Relaxed structures from a DFT study of the aqueous cleavage of the Si-O bond of Si(OH)2-O in the ring Si(OH)2O(SiH2O)2 (a cluster model of strained SiO2) by H3PO4; 3 further explicit waters

They can include metastable forms and fragments. Learned potentials proposed many of the starting structures.

An intermediate (15 H, 12 O, 1 P and 3 Si atoms, singlet), relaxed in B3LYP-D4 in a continuum of water:
31
pbc="F F F"
O -2.281 -0.598 0.631
Si -0.775 -0.883 -0.058
O 0.31 -2.025 0.507
O -1.431 -1.969 -1.244
Si -1.576 -2.092 -2.853
O -1.166 -0.616 -3.496
Si -0.633 0.717 -2.692
O -0.219 0.266 -1.16
O -0.118 0.182 1.323
P 0.572 1.52 1.479
O -0.438 2.692 1.505
O 1.594 1.721 0.291
O 1.39 1.644 2.773
O 2.967 -1.52 0.927
O -2.786 2.069 0.841
O 3.237 0.011 3.091
H -2.987 -1.084 0.178
H 0.251 -2.857 0.012
H -2.972 -2.399 -3.234
H -0.655 -3.109 -3.407
H 0.573 1.254 -3.351
H -1.714 1.722 -2.636
H 2.002 -1.677 0.778
H -1.419 2.472 1.212
H 1.24 1.29 -0.52
H 3.263 -1.031 0.144
H 3.187 -0.577 2.28
H -2.717 1.083 0.759
H -3.006 2.388 -0.049
H 4.107 0.44 3.056
H 2.199 0.965 2.914
